Relaxed structures from a DFT study of one Ar atom in amorphous CaMgSi2O6

They can include metastable forms, forms that only their symmetry keeps from distorting, and reference structures, such as a clean host or a free molecule. Many lattices were held, and may come from another functional. Learned potentials proposed many of the starting structures, and made any amorphous part.

A cell of the film with one added Ar (1 Ar, 11 Ca, 11 Mg, 66 O and 22 Si atoms), relaxed in r2SCAN+rVV10:
111
Lattice="11.088 0.1315 -0.0859 0.1292 11.3182 0.2728 -0.0881 0.2735 10.9862" pbc="T T T"
Ca 3.627 3.92 0.12
Si 8.743 8.771 0.179
O 2.702 0.329 0.299
O 0.084 6.586 0.404
Ca 7.09 5.275 0.593
O 8.59 7.193 0.59
O 5.022 7.909 0.801
O 9.345 4.814 0.891
O 1.927 9.044 0.9
O 5.441 10.514 0.939
O 1.611 4.364 1.181
Mg 1.908 6.32 1.177
Si 9.881 6.323 1.244
O 6.827 2.762 1.321
O 9.524 9.54 1.263
Mg 4.092 0.901 1.511
Ar 9.282 1.012 1.512
O 5.011 5.073 1.641
Si 5.253 9.119 1.883
O 3.086 2.476 2.301
Si 1.787 3.441 2.509
Si 2.297 8.919 2.545
O 3.832 9.459 2.583
O 0.419 2.488 2.691
O 5.569 0.939 2.809
O 10.152 6.337 2.814
O 2.069 7.352 2.812
Si 6.504 2.239 2.886
O 6.391 8.919 2.958
Ca 9.218 4.104 3.084
Si 5.586 4.955 3.139
O 7.187 5.306 3.159
Ca 10.26 10.127 3.166
O 1.386 9.907 3.394
O 7.931 2.26 3.603
O 5.521 3.367 3.596
O 1.783 4.447 3.783
O 10.552 0.654 4.322
Si 0.244 1.945 4.253
O 4.86 5.832 4.318
Ca 4.026 1.651 4.428
Ca 0.659 6.537 4.435
Mg 6.848 9.498 4.716
O 10.315 3.142 4.819
O 10.59 8.621 4.905
Mg 8.609 1.058 4.974
O 1.689 1.801 4.964
O 8.601 10.402 4.955
O 3.593 10.83 5.057
O 3.87 8.115 5.21
Ca 7.421 6.016 5.442
Mg 2.28 3.914 5.541
Ca 1.396 10.701 5.513
O 6.473 1.267 5.621
Si 4.19 6.544 5.636
Si 9.306 9.105 5.732
O 7.98 8.172 5.858
Si 4.087 9.575 5.88
O 3.984 3.187 6.073
O 2.755 5.897 6.076
O 9.617 5.547 6.19
O 5.627 9.748 6.34
O 6.704 4.133 6.529
Si 6.864 2.546 6.557
Mg 10.133 3.625 6.615
O 5.355 6.591 6.777
O 8.434 2.202 6.936
O 1.123 3.652 7.112
O 3.053 9.635 7.189
O 9.994 9.605 7.171
Mg 6.143 11.342 7.465
Si 4.348 3.049 7.611
O 5.731 2.129 7.794
Si 9.41 5.767 7.809
Ca 6.533 8.177 7.994
O 7.92 6.342 8.112
O 7.618 10.24 8.058
O 3.134 2.029 8.205
Si 1.621 2.742 8.349
Mg 6.136 5.24 8.277
Ca 2.117 5.801 8.309
O 9.534 4.237 8.41
Si 9.143 10.164 8.433
O 0.691 1.417 8.488
O 4.317 4.373 8.512
O 10.729 6.418 8.497
Si 2.857 9.097 8.705
O 1.648 8.083 8.797
Mg 8.459 2.741 8.941
O 9.663 11.61 8.89
O 4.25 8.407 9.203
O 5.364 11.054 9.308
Si 10.655 1.064 9.489
Mg 3.719 0.804 9.638
O 1.73 3.738 9.598
Mg 11.068 7.917 9.582
O 2.557 10.447 9.587
O 9.468 9.079 9.664
O 6.921 3.64 9.839
O 5.77 6.498 9.887
O 9.965 2.328 10.133
O 7.054 1.034 10.444
Ca 10.832 4.427 10.429
Si 4.513 7.328 10.466
O 3.139 6.48 10.646
Si 6.315 10.944 10.602
O 7.213 9.599 10.657
O 4.737 2.184 10.799
Si 6.335 2.488 10.817
O 0.324 11.149 10.836
Si 1.849 10.703 11.072

A cell of the film with one added Ar (1 Ar, 11 Ca, 11 Mg, 66 O and 22 Si atoms), relaxed in r2SCAN+rVV10:
111
Lattice="11.088 0.1315 -0.0859 0.1292 11.3182 0.2728 -0.0881 0.2735 10.9862" pbc="T T T"
Ca 3.67 3.982 0.16
O 11.142 6.726 0.19
O 2.719 0.236 0.348
Ca 7.087 5.28 0.62
O 8.619 7.304 0.639
O 2.123 8.875 0.7
O 9.337 4.862 0.939
O 5.108 7.848 0.859
O 5.467 10.466 0.909
Mg 1.886 6.361 1.005
O 9.093 9.929 1.098
O 6.722 2.767 1.237
O 1.643 4.427 1.239
Si 9.903 6.373 1.204
Mg 4.072 0.923 1.499
O 5.057 5.062 1.703
Si 5.31 9.104 1.891
O 3.036 2.509 2.321
Si 2.385 8.795 2.36
Si 1.766 3.507 2.572
O 3.866 9.413 2.57
O 0.296 2.657 2.65
O 2.192 7.247 2.697
O 5.539 0.925 2.788
Si 6.524 2.193 2.788
O 10.248 6.464 2.761
Ca 10.147 10.085 2.934
O 6.439 8.93 2.977
O 1.305 9.759 3.006
Ca 9.248 4.145 3.184
Si 5.642 4.922 3.194
O 7.238 5.297 3.222
O 8.035 2.132 3.29
O 5.617 3.319 3.613
O 10.654 0.512 3.926
O 1.701 4.482 3.864
Si 0.2 1.857 4.122
Ca 3.998 1.659 4.396
O 4.91 5.783 4.383
Ca 0.805 6.591 4.366
Mg 6.931 9.473 4.728
Mg 8.681 1.072 4.752
O 1.67 1.861 4.761
O 10.13 2.747 4.908
O 10.733 8.727 4.897
O 8.673 10.405 4.903
O 3.598 10.792 5.026
Ca 1.39 10.385 5.074
O 3.874 8.1 5.197
Ca 7.405 6.008 5.519
O 6.749 1.324 5.646
Mg 2.151 3.816 5.6
Si 4.203 6.531 5.663
Si 9.409 9.15 5.719
O 8.115 8.167 5.838
Si 4.132 9.561 5.877
O 3.868 3.115 6.086
O 2.762 5.883 6.08
O 9.505 5.261 6.185
O 5.685 9.762 6.301
O 6.638 4.128 6.552
Si 6.918 2.567 6.687
Mg 10.066 3.435 6.712
O 5.359 6.646 6.814
Ar 0.794 0.333 7.045
O 0.993 3.437 7.172
O 3.149 9.588 7.203
O 10.018 9.67 7.178
O 8.414 2.325 7.293
Mg 6.17 11.379 7.429
Si 4.282 3.049 7.615
O 5.636 2.079 7.742
Si 9.456 5.71 7.781
O 7.954 6.287 8.086
O 10.755 6.602 8.115
Ca 6.619 8.209 8.051
O 7.677 10.374 8.053
O 3.037 2.127 8.34
Mg 6.128 5.241 8.286
Ca 2.152 5.936 8.312
Si 9.195 10.261 8.443
O 4.322 4.396 8.473
Si 1.566 2.894 8.575
O 9.713 4.3 8.634
Si 2.879 9.142 8.728
O 1.668 8.133 8.845
O 9.833 11.625 9.011
Mg 8.5 2.884 9.166
O 5.282 11.056 9.245
O 0.659 1.774 9.315
O 4.267 8.486 9.29
Mg 11.001 7.911 9.43
O 2.468 10.526 9.531
Mg 3.657 0.803 9.634
O 1.753 4.098 9.607
O 9.437 9.109 9.646
O 6.824 3.655 9.805
Si 10.528 1.048 9.924
O 5.821 6.535 9.878
O 6.97 1.007 10.38
O 7.065 9.482 10.443
Si 4.567 7.358 10.481
Si 6.256 10.904 10.518
O 9.632 2.162 10.61
O 3.214 6.483 10.625
Si 6.258 2.459 10.75
O 4.656 2.175 10.77
Ca 10.885 4.129 10.753
Si 8.527 9.121 11.084
Si 1.857 10.64 11.079
O 0.296 11.051 11.119

A cell of the film with one added Ar (1 Ar, 11 Ca, 11 Mg, 66 O and 22 Si atoms), relaxed in r2SCAN+rVV10:
111
Lattice="11.088 0.1315 -0.0859 0.1292 11.3182 0.2728 -0.0881 0.2735 10.9862" pbc="T T T"
O 2.743 0.236 0.183
Si 8.829 8.764 0.215
Ca 7.311 5.225 0.277
O 8.774 7.172 0.706
O 1.801 8.982 0.741
O 9.447 4.768 1.013
O 5.069 7.775 0.973
O 5.446 10.446 0.978
O 1.718 3.943 1.068
O 0.381 6.428 1.098
O 6.857 2.621 1.304
Mg 4.079 0.732 1.487
Si 9.984 6.251 1.458
O 9.299 9.543 1.497
O 4.301 4.97 1.88
Mg 2.33 5.784 1.914
Si 5.152 9.102 1.914
Si 2.139 8.972 2.429
O 3.045 2.091 2.46
Si 1.816 3.14 2.454
O 3.693 9.503 2.459
O 6.892 5.42 2.563
O 0.335 2.365 2.748
O 5.665 0.777 2.913
Si 6.567 2.133 2.858
Ca 10.223 10.799 2.939
Si 5.4 4.91 3.041
O 1.995 7.478 2.982
Ca 9.064 4.007 3.074
O 9.796 6.323 3.076
O 6.243 9.064 3.088
O 1.286 10.149 3.089
Ca 7.771 7.433 3.339
O 8.035 2.027 3.507
O 5.662 3.327 3.537
O 1.882 4.385 3.544
Si 0.207 2.053 4.383
O 4.941 5.763 4.36
Mg 6.547 10.577 4.419
Ca 3.97 1.576 4.465
O 10.495 0.799 4.561
Ca 0.48 6.797 4.612
O 10.699 9.068 4.705
O 10.339 3.378 4.853
O 8.493 10.557 4.91
O 1.682 1.875 4.977
O 3.573 10.734 4.985
O 3.944 8.07 5.121
Mg 8.615 1.142 5.186
Mg 2.327 3.96 5.389
Ar 7.941 5.197 5.409
Ca 1.34 10.62 5.354
O 8.282 8.058 5.464
O 6.438 1.156 5.596
Si 4.191 6.513 5.609
Si 9.334 9.273 5.551
Si 4.151 9.507 5.815
O 2.7 5.905 5.906
O 3.929 3.131 5.992
O 5.71 9.793 6.157
Mg 10.414 4.114 6.588
Si 6.677 2.345 6.699
O 10.57 6.12 6.76
O 6.154 3.848 6.929
O 5.19 6.599 6.889
O 8.271 2.227 6.967
O 1.222 3.661 6.996
O 9.924 9.545 7.089
O 3.242 9.537 7.191
Ca 6.934 8.032 7.267
Si 4.402 3.045 7.515
Mg 6.106 11.118 7.586
O 5.53 1.764 7.814
Ca 1.737 5.795 8.028
O 3.102 2.006 8.13
O 7.641 10.078 8.12
Si 9.743 6.032 8.22
Si 1.638 2.749 8.269
Mg 5.793 5.318 8.284
O 9.64 4.37 8.351
O 8.216 6.561 8.385
O 0.603 1.517 8.484
O 4.161 4.284 8.515
Si 9.199 10.054 8.459
O 1.689 7.996 8.7
Si 2.893 9.026 8.686
Mg 8.499 2.932 8.833
O 9.702 11.558 8.765
Si 10.567 1.084 9.443
O 10.853 6.371 9.366
O 4.195 8.388 9.428
O 2.426 10.415 9.445
O 5.328 10.86 9.382
Mg 3.762 0.796 9.53
O 1.68 3.8 9.468
O 6.927 3.533 9.836
O 9.601 9.155 9.794
O 9.794 2.279 10.145
O 5.412 6.171 10.114
O 7.043 0.882 10.476
Mg 0.962 7.496 10.467
Ca 10.928 4.29 10.562
Si 4.348 7.28 10.636
Si 6.324 10.784 10.63
O 4.746 2.126 10.811
Si 6.356 2.353 10.793
Ca 3.546 4.239 10.793
O 7.228 9.454 10.758
O 2.872 6.637 10.922
Si 1.79 10.698 10.946
O 0.279 11.252 10.868

A cell of the film with one added Ar (1 Ar, 11 Ca, 11 Mg, 66 O and 22 Si atoms), relaxed in r2SCAN+rVV10:
111
Lattice="11.088 0.1315 -0.0859 0.1292 11.3182 0.2728 -0.0881 0.2735 10.9862" pbc="T T T"
Ca 3.677 3.915 0.128
O 2.664 0.284 0.267
O 0.16 6.569 0.317
Ca 7.112 5.23 0.551
O 8.749 7.33 0.603
O 9.336 4.869 0.827
O 1.891 8.957 0.772
O 5.394 10.519 0.829
O 5.013 7.898 0.878
O 1.653 4.322 1.194
Mg 1.928 6.28 1.162
Si 9.977 6.329 1.181
O 9.188 9.917 1.188
O 6.812 2.613 1.306
Mg 4.056 0.806 1.514
O 5.096 4.985 1.685
Si 5.153 9.204 1.86
O 3.089 2.409 2.337
Si 2.219 8.915 2.425
O 3.69 9.608 2.438
Si 1.804 3.41 2.527
O 0.409 2.481 2.7
O 10.39 6.229 2.72
O 2.131 7.351 2.767
O 5.614 0.776 2.891
Si 6.565 2.1 2.865
Ca 9.289 3.989 2.993
O 6.167 9.243 3.048
Ca 10.1 10.237 3.103
Si 5.679 4.839 3.181
O 7.283 5.15 3.198
O 1.228 9.851 3.23
O 8.049 1.996 3.444
Ar 8.281 7.802 3.435
O 5.608 3.23 3.6
O 1.798 4.419 3.801
Si 0.266 1.877 4.243
O 10.613 0.569 4.251
Ca 3.964 1.631 4.437
O 4.953 5.737 4.354
Ca 0.749 6.598 4.417
Mg 6.55 10.542 4.433
O 10.233 2.963 4.837
Mg 8.789 1.116 5.023
O 1.695 1.793 4.969
O 10.649 8.818 5.003
O 8.508 10.449 4.995
O 3.576 10.751 4.974
O 3.913 8.059 5.182
Ca 1.323 10.46 5.425
O 6.416 1.242 5.544
Ca 7.486 6.07 5.543
Mg 2.265 3.893 5.568
Si 4.257 6.503 5.638
Si 9.331 9.264 5.849
Si 4.136 9.532 5.831
O 3.967 3.154 6.072
O 2.811 5.863 6.079
O 9.6 5.429 6.241
O 5.669 9.821 6.253
O 8.312 8.148 6.357
Si 6.836 2.518 6.505
O 6.688 4.102 6.472
Mg 10.129 3.54 6.623
O 5.406 6.602 6.798
O 8.397 2.142 6.881
O 1.091 3.581 7.118
O 3.114 9.585 7.154
O 10.082 10.065 7.164
Mg 6.108 11.349 7.446
Si 4.336 3.023 7.607
O 5.716 2.09 7.749
Si 9.4 5.645 7.862
Ca 6.695 8.218 7.978
O 7.643 10.408 8.106
O 3.103 2.033 8.227
O 7.909 6.181 8.209
Mg 6.128 5.227 8.288
Ca 2.174 5.817 8.328
Si 1.61 2.776 8.415
O 9.57 4.094 8.448
O 4.339 4.348 8.504
O 10.698 6.344 8.536
Si 9.175 10.408 8.464
O 1.639 8.061 8.723
Si 2.85 9.087 8.673
O 9.437 0.532 8.816
O 0.644 1.535 8.785
Mg 8.47 2.592 9.006
O 5.287 11.024 9.231
O 4.221 8.432 9.268
Mg 11.04 7.925 9.505
O 2.459 10.452 9.508
Mg 3.678 0.774 9.626
O 1.786 3.851 9.588
O 9.515 9.237 9.64
Si 10.603 1.157 9.775
O 6.907 3.575 9.84
O 5.772 6.505 9.926
O 7.023 0.968 10.36
Ca 10.856 4.426 10.427
O 9.885 2.356 10.504
Si 4.522 7.346 10.502
O 7.122 9.489 10.524
Si 6.277 10.884 10.491
O 3.171 6.461 10.671
O 4.708 2.136 10.797
Si 6.312 2.407 10.788
Si 1.806 10.666 11.022
O 0.265 11.112 10.95
Si 8.623 9.172 11.108

A cell of the film with one added Ar (1 Ar, 11 Ca, 11 Mg, 66 O and 22 Si atoms), relaxed in r2SCAN+rVV10:
111
Lattice="11.088 0.1315 -0.0859 0.1292 11.3182 0.2728 -0.0881 0.2735 10.9862" pbc="T T T"
Ca 3.67 3.903 0.14
O 2.671 0.362 0.339
O 0.11 6.631 0.456
Ca 7.079 5.266 0.567
O 8.627 7.285 0.591
O 9.317 4.837 0.699
O 5.012 7.837 0.846
O 1.941 9.034 0.907
O 5.388 10.45 0.88
O 9.277 9.84 1.122
O 1.628 4.359 1.175
Mg 1.943 6.323 1.164
Si 9.856 6.31 1.171
O 6.851 2.712 1.275
Mg 4.097 0.899 1.492
O 5.037 5.004 1.671
Si 5.214 9.09 1.879
O 3.104 2.476 2.31
Si 1.795 3.43 2.499
O 0.405 2.477 2.634
Si 2.249 8.91 2.562
O 3.799 9.422 2.605
O 10.038 6.161 2.743
O 5.566 0.866 2.774
Si 6.56 2.124 2.818
Ca 9.208 3.931 2.848
O 2.004 7.343 2.827
O 6.369 8.915 2.932
Ca 10.139 10.322 3.026
Si 5.665 4.876 3.146
O 7.262 5.225 3.107
O 8.05 2.02 3.385
O 1.31 9.919 3.362
O 5.646 3.278 3.594
O 1.768 4.421 3.784
Si 0.217 1.981 4.217
O 10.518 0.695 4.303
O 4.988 5.785 4.337
Ca 0.465 6.416 4.284
Ca 4.059 1.613 4.406
O 10.264 8.575 4.544
O 10.294 3.212 4.741
Mg 6.741 9.545 4.677
O 1.671 1.798 4.91
O 8.483 10.454 4.888
Mg 8.585 1.05 4.971
O 3.577 10.781 5.064
O 3.949 8.073 5.282
Ca 7.538 6.017 5.375
Ca 1.395 10.773 5.446
Mg 2.339 3.919 5.539
O 6.521 1.32 5.566
Si 9.175 9.115 5.57
Si 4.317 6.493 5.667
O 7.858 8.203 5.826
Si 4.092 9.557 5.933
O 4.023 3.116 6.051
O 2.95 5.768 6.143
O 9.722 5.607 6.224
Ar 1.132 7.897 6.394
O 5.629 9.802 6.358
Si 6.907 2.57 6.538
O 6.777 4.156 6.5
Mg 10.177 3.651 6.567
O 5.488 6.587 6.793
O 8.473 2.207 6.918
O 9.945 9.569 7.003
O 1.142 3.59 7.082
O 3.105 9.656 7.268
Mg 6.16 11.386 7.447
Si 4.388 3.039 7.594
O 5.781 2.131 7.764
Si 9.496 5.773 7.85
Ca 6.616 8.208 7.976
O 7.665 10.331 8.021
O 3.167 2.045 8.212
Mg 6.2 5.254 8.248
O 8.01 6.345 8.157
Si 9.198 10.171 8.324
Si 1.664 2.772 8.367
O 9.622 4.213 8.397
Ca 2.235 5.823 8.366
O 4.385 4.369 8.479
O 10.807 6.407 8.57
O 0.746 1.484 8.68
Si 2.918 9.139 8.794
O 9.847 11.571 8.761
Mg 8.497 2.754 8.92
O 1.718 8.132 9
O 4.31 8.426 9.251
O 5.33 11.077 9.257
Si 10.646 1.035 9.558
O 1.804 3.823 9.568
Mg 11.087 7.933 9.641
O 9.472 9.1 9.595
O 2.587 10.499 9.637
Mg 3.7 0.814 9.651
O 6.942 3.593 9.805
O 5.798 6.476 9.883
O 9.859 2.228 10.236
O 7.045 0.958 10.433
Ca 10.875 4.345 10.417
Si 4.55 7.306 10.472
O 7.117 9.503 10.505
Si 6.275 10.893 10.546
O 3.186 6.439 10.641
O 4.752 2.163 10.786
Si 6.362 2.433 10.775
O 0.308 11.112 10.903
Si 8.598 9.119 11.08
Si 1.849 10.713 11.113

A cell of the film with one added Ar (1 Ar, 11 Ca, 11 Mg, 66 O and 22 Si atoms), relaxed in r2SCAN+rVV10:
111
Lattice="11.088 0.1315 -0.0859 0.1292 11.3182 0.2728 -0.0881 0.2735 10.9862" pbc="T T T"
O 2.662 0.375 0.194
Ca 3.662 3.966 0.177
O 11.079 6.553 0.176
Si 8.66 8.831 0.168
O 8.596 7.259 0.649
O 1.819 9.076 0.599
Ca 7.012 5.315 0.67
O 9.216 4.75 0.779
O 5.037 7.854 0.846
O 5.295 10.453 0.9
Si 9.808 6.231 1.169
Mg 1.734 6.362 1.168
O 9.238 9.794 1.232
O 6.875 2.582 1.346
O 1.624 4.351 1.304
Mg 4.004 0.888 1.498
O 5.203 4.714 1.853
Si 5.046 9.112 1.901
Si 1.908 9.104 2.28
O 3.03 2.44 2.442
O 3.531 9.369 2.446
Si 1.746 3.431 2.644
O 1.328 7.66 2.64
O 10.122 6.104 2.725
Ca 9.996 11.07 2.739
O 5.496 0.776 2.812
Si 6.636 1.904 2.841
O 0.333 2.49 2.832
Ar 3.572 6.49 2.816
O 1.115 10.311 2.948
Ca 9.242 3.897 3.004
O 6.127 8.955 3.031
O 8.18 1.629 3.24
Si 5.839 4.655 3.337
O 7.383 5.155 3.276
O 5.91 3.068 3.786
O 1.675 4.481 3.877
Ca 3.959 1.542 4.444
Si 0.245 1.936 4.438
Ca 0.432 6.51 4.41
O 10.669 0.596 4.467
O 5.183 5.539 4.592
Mg 6.909 9.472 4.675
O 8.67 10.394 4.815
O 10.755 8.665 4.929
O 3.472 10.671 4.938
Mg 8.739 1.012 5.012
O 10.112 2.946 4.987
O 1.712 1.976 5.061
O 4.103 8.004 5.166
Ca 1.248 10.251 5.247
Ca 7.493 5.986 5.535
Mg 2.336 3.949 5.586
Si 9.395 9.14 5.628
Si 4.366 6.46 5.726
O 6.936 1.329 5.819
O 8.093 8.164 5.757
Si 4.135 9.511 5.797
O 4.03 3.13 6.033
O 2.907 5.868 6.11
O 9.604 5.451 6.231
O 5.653 9.865 6.253
O 6.687 4.153 6.679
Si 7.017 2.603 6.834
Mg 10.163 3.616 6.793
O 5.454 6.633 6.914
O 3.117 9.472 7.112
O 9.993 9.687 7.105
O 1.157 3.798 7.156
O 8.514 2.499 7.449
Mg 6.219 11.365 7.471
Si 4.349 3.056 7.583
O 5.69 2.083 7.816
Si 9.508 5.904 7.816
O 10.779 6.818 8.14
Ca 6.566 8.206 8.101
O 7.628 10.21 8.053
O 3.072 2.09 8.197
O 7.978 6.36 8.17
Mg 6.103 5.273 8.329
Ca 2.038 5.886 8.264
Si 1.613 2.878 8.403
Si 9.16 10.18 8.4
O 4.312 4.376 8.482
O 0.499 1.712 8.584
O 9.846 4.507 8.651
Si 2.883 9.143 8.673
O 9.668 11.625 8.838
O 1.7 8.128 8.879
Mg 8.537 3.249 9.243
O 4.253 8.479 9.279
O 5.322 11.034 9.267
O 2.503 10.581 9.394
Si 10.494 1.165 9.518
Mg 3.733 0.866 9.579
Mg 11.077 7.99 9.573
O 1.786 3.859 9.657
O 9.457 9.128 9.688
O 6.803 3.678 9.941
O 5.707 6.482 9.936
O 9.78 2.293 10.38
O 6.965 0.946 10.489
Si 4.465 7.356 10.49
O 7.094 9.502 10.582
Si 6.221 10.875 10.593
Ca 10.962 4.262 10.691
O 3.111 6.498 10.74
O 4.69 2.19 10.839
Si 6.301 2.421 10.844
O 0.264 11.267 10.813
Si 1.791 10.799 10.884

A cell of the film with one added Ar (1 Ar, 11 Ca, 11 Mg, 66 O and 22 Si atoms), relaxed in r2SCAN+rVV10:
111
Lattice="10.9165 -0.1221 -0.0619 -0.1246 11.3665 -0.1936 -0.0607 -0.1931 11.0046" pbc="T T T"
Mg 10.159 2.741 0.02
Mg 2.527 7.912 0.176
O 8.16 8.334 0.207
Ca 9.572 10.226 0.397
O 8.916 5.721 0.577
O 9.053 1.11 0.686
Ca 2.699 2.819 0.695
Si 7.455 1.052 0.797
O 3.686 0.646 0.868
Si 2.499 10.82 1.03
O 4.724 3.843 1.152
Si 8.385 7.069 1.198
Ca 5.952 8.758 1.154
O 4.101 7.144 1.382
O 6.904 11.087 1.45
Ca 0.203 5.788 1.48
O 1.184 0.086 1.741
O 6.772 2.249 1.661
O 10.466 3.549 1.884
O 1.638 7.543 1.897
O 7.05 6.981 2.074
O 9.721 7.377 2.167
Si 5.701 3.316 2.266
O 3.155 10.033 2.275
Si 2.983 6.901 2.559
O 9.579 9.933 2.732
Ca 5.014 0.071 2.829
O 2.04 2.349 2.893
O 2.655 5.411 3.037
O 6.611 4.418 3.097
Si 1.227 0.975 3.154
O 10.545 1.283 3.28
Si 10.241 2.91 3.331
Si 9.825 8.483 3.339
O 5.745 9.284 3.286
O 4.899 2.483 3.482
Ca 8.346 0.162 3.685
O 8.655 2.824 3.837
Mg 1.936 9.467 3.82
Mg 7.101 6.666 3.936
O 3.38 7.917 3.851
Mg 2.135 3.919 4.092
O 8.544 8.066 4.327
O 0.248 8.387 4.263
O 1.798 0.086 4.359
Si 7.572 3.932 4.353
Si 4.747 8.675 4.362
O 0.167 3.709 4.598
O 6.237 0.689 4.741
O 8.167 5.299 4.933
Si 5.431 2.083 5.029
O 5.557 7.368 5.097
O 6.571 3.186 5.373
O 4.451 9.832 5.43
O 7.933 10.154 5.843
Ar 10.308 0.819 5.907
O 0.966 6.583 5.89
Si 8.5 8.657 5.861
O 1.821 9.309 5.852
O 2.368 4.312 6.035
Mg 6.082 10.739 6.003
O 4.226 1.937 6.069
Si 0.67 8.236 6.058
O 10.06 8.778 6.365
Ca 2.803 11.177 6.35
Mg 0.236 3.695 6.589
O 3.534 6.591 6.65
Si 5.124 6.834 6.603
Si 2.15 5.778 6.687
O 6.006 5.487 6.82
O 7.8 7.566 6.77
Mg 8.461 5.707 6.862
O 9.256 3.783 7.286
Mg 3.315 3.048 7.511
O 1.233 2.486 7.675
O 5.386 7.952 7.746
O 0.92 8.049 7.833
Ca 9.842 10.578 7.839
O 6.045 -0.029 8
O 6.784 3.196 7.957
O 8.435 1.17 8.102
O 1.523 5.306 8.145
Si 5.991 4.583 8.232
Si 8.339 2.818 8.266
O 3.472 9.758 8.327
O 1.168 -0.029 8.378
O 4.472 4.292 8.608
O 9.52 6.56 8.568
Si 7.329 0.193 8.913
Si 1.518 1.489 8.926
Si 4.371 8.553 8.938
Mg 1.627 9.635 8.922
O 3.152 1.626 9.025
Si 10.764 7.524 8.954
Ca 7.409 8.055 9.046
O 8.085 10.278 9.121
O 6.869 5.522 9.243
O 10.467 9.009 9.526
O 3.579 7.329 9.606
Ca 4.549 0.067 9.807
O 8.629 3.095 9.803
Mg 8.919 5.028 9.796
Si 1.226 5.25 9.757
O 5.435 9.176 9.999
O 0.813 6.864 10.141
O -0.096 4.484 10.197
O 6.714 0.874 10.293
O 0.819 1.798 10.344
Ca 4.562 5.412 10.727
O 2.388 4.831 10.766
O 2.155 9.639 10.797

A cell of the film with one added Ar (1 Ar, 11 Ca, 11 Mg, 66 O and 22 Si atoms), relaxed in r2SCAN+rVV10:
111
Lattice="10.9165 -0.1221 -0.0619 -0.1246 11.3665 -0.1936 -0.0607 -0.1931 11.0046" pbc="T T T"
Mg 10.283 2.571 0.05
O 2.239 9.871 -0.047
Ar 7.638 3.693 0.07
Mg 2.449 7.93 0.21
O 8.19 8.468 0.218
O 9.181 5.949 0.316
Ca 9.713 10.256 0.474
O 9.027 1.164 0.814
O 3.722 0.666 0.917
Si 7.454 0.87 1.002
Ca 2.485 2.716 0.977
O 4.588 3.609 1.082
Si 8.511 7.147 1.105
Ca 5.985 8.655 1.126
Si 2.532 10.878 1.17
O 4.074 7.081 1.426
Ca 0.265 5.826 1.549
O 7.069 10.875 1.63
O 10.688 3.46 1.821
O 1.235 0.212 1.899
O 6.536 1.914 1.867
O 7.175 6.871 1.948
O 1.635 7.593 1.942
O 9.76 7.44 2.189
Si 5.523 3.15 2.264
O 3.17 10.14 2.462
Si 2.959 6.91 2.608
O 9.79 10.009 2.826
Ca 5.165 0.001 2.903
O 6.427 4.358 2.88
O 2.568 5.418 3.05
O 2.027 2.319 3.21
Si 10.245 3.004 3.307
O 5.846 8.942 3.338
Si 1.173 0.966 3.399
Si 9.934 8.525 3.385
O 10.506 1.372 3.517
O 4.755 2.431 3.548
O 8.628 3.127 3.556
Mg 7.027 7.097 3.848
O 3.359 7.913 3.899
Mg 1.929 9.451 3.939
Ca 8.52 0.26 3.975
Si 7.457 4.116 4.129
Mg 2.081 3.985 4.208
O 0.31 8.306 4.346
O 8.618 8.218 4.364
Si 4.731 8.636 4.439
O 1.601 0.009 4.603
O 0.085 3.895 4.575
O 6.33 0.735 4.748
O 7.941 5.506 4.761
Si 5.476 2.102 5.018
O 6.566 3.295 5.218
O 5.454 7.35 5.23
O 4.547 9.931 5.372
O 8.083 10.346 5.814
Si 8.627 8.824 5.899
O 1.964 9.176 5.937
O 0.957 6.523 6.038
O 4.367 1.88 6.139
O 2.462 4.22 6.101
Mg 6.164 10.853 6.071
O 8.947 1.905 6.243
Si 0.733 8.203 6.199
Mg 10.626 3.247 6.38
O 10.17 8.92 6.417
Ca 2.794 11.127 6.456
Mg 8.252 5.895 6.742
Si 5.048 6.819 6.72
Si 2.108 5.645 6.796
O 3.486 6.495 6.832
O 7.776 7.799 6.753
O 6.018 5.517 6.869
Ca 9.972 0.01 7.391
Mg 3.504 3.069 7.446
Si 8.266 2.697 7.478
O 9.062 4.149 7.485
O 0.561 2.203 7.679
O 6.727 3.127 7.804
O 5.351 7.953 7.836
O 0.947 8.033 7.957
O 6.287 0.162 8.063
Si 6.05 4.552 8.233
O 1.576 5.093 8.245
O 1.092 -0.146 8.359
O 9.481 6.735 8.514
O 3.457 9.8 8.453
O 2.993 1.603 8.662
O 8.53 1.634 8.748
O 4.551 4.242 8.684
Si 1.371 1.405 8.835
Ca 7.543 8.314 9.023
Si 4.38 8.592 9.041
O 8.411 10.471 8.963
Si 7.512 0.335 9.088
Si -0.132 7.621 9.129
Mg 1.539 9.656 9.077
O 6.977 5.451 9.196
Mg 8.955 5.118 9.501
O 3.597 7.37 9.735
Ca 4.547 0.195 9.784
Si 1.056 5.001 9.777
O 10.6 4.054 9.922
O 10.655 8.87 9.87
O 5.493 9.258 10.024
O 0.738 6.613 10.174
O 0.907 1.656 10.369
O 6.725 0.678 10.502
Ca 4.329 5.281 10.776
O 2.139 4.597 10.888
